Simulation summary

- LuNiGa [Pnma]: DFT-r2SCAN shear modulus 37.1 GPa, Young modulus 100 GPa, Poisson's ratio ν 0.35, ρ 10 g/cm^3, inverse volume compressibility 109 GPa, A^U 0.87